Calculated properties

Crystal & Space group & Case & Functional & Remark & Result \\
\hline
Cu$_6$NiCo$_3$Pt$_2$ & Cm & - & EAM (force field) & - & incompressibility 168 GPa \\
SnRh$_{12}$Mo$_2$Ge & I4/mmm & - & LDA & - & average DOS within approximately ±0.4 eV of the Fermi level 0.742 states/eV per atom \\
TaWMo2 & P4/mmm & (110) surface, 6.7 Å film & r²SCAN & - & surface formation energy 3.27 J/m2 \\
In$_5$P$_4$As(100) surface & I$\bar{4}$ & 4.7 Å film & HSE06 & - & calculated band gap E$_g$ 0.00 eV \\
Ni$_3$Pt(100) surface & I4/mmm & 5.4 Å film & optB88-vdW & doubtful: it includes the strain energy of another functional's geometry & surface formation energy 2.48 J/m2 \\
Ga$_4$InPt$_3$Ca$_2$ & P$\bar{4}$m2 & neutral In-on-Ca antisite defect, 30-atom cell & r²SCAN & - & average nearest-neighbor outward relaxation at the defect site 0.006 Å; maximum atomic displacement in the host lattice 0.167 Å \\
Zn$_2$CdSe$_3$(010) surface & Cc & 18.4 Å film & r²SCAN+D4 & - & surface formation energy 0.49 J/m2 \\
ZnHgTe$_2$(100) surface & Pna2$_1$ & 11.5 Å film & vdW-DF-C09 & - & ionization potential (IP) 5.17 eV \\
Mo$_3$NbS$_3$Se$_5$ & Cm & neutral S vacancy (next to 3 Mo), 24-atom cell, from the pure elements & PET-OMat-S (machine-learned potential) & doubtful: it includes the strain energy of another functional's geometry & E$_f$ 3.18 eV \\
Bi$_2$SnBa$_2$(100) surface & P4/mbm & 12.6 Å film & HSE06 & doubtful & average DOS within approximately ±0.2 eV of the Fermi level 0.239 states/eV per atom \\
CsInBiH & P3m1 & - & PET-MAD-S 1.6 (machine-learned potential) & - & elastic stiffness c44 12.86 GPa; Poisson's ratio (Voigt–Reuss–Hill average) 0.254; polycrystalline longitudinal sound velocity 2.565 km s⁻¹; transverse elastic wave velocity in the polycrystal 1.474 km s⁻¹; elastic-constant Debye temperature T$_D$ 151.7 K \\
CuPt$_2$Co & P4/mmm & - & LDA & - & average DOS within approximately ±0.2 eV of the Fermi level 0.799 states/eV per atom; average electron speed at the Fermi level 4.028 10⁵ m/s; spin polarisation near the Fermi level -40.45 %; maximum spin magnetic moment on a single atom 1.880 μB \\